amorphous InGaZnO₄ (a-InGaZnO₄), O atom (bonded to 1 In and 3 Zn; 3.23 Å from the defect) at an O vacancy holding one H (charge -1; as H on metal; the missing O was bonded to 1 In and 2 Ga; nearest metals Ga at 1.5 Å, Zn at 1.6 Å, Zn at 2.3 Å, Ga at 2.5 Å and Ga at 3.0 Å) / DFT-r2SCAN (remark: not checked against measurements; a learned potential made the glass; metals trap two of the electrons, and in HSE06 such forms are almost never as stable as charge +1; without the cell's charged background, about 0.2 eV higher per unit of positive charge; with the core hole its sign may differ) / initial-state O 1s binding energy relative to the average for oxygen in the defect-free film -0.36 eV / O 1s BE shift (initial state only, same atom, defective minus pristine) -0.14 eV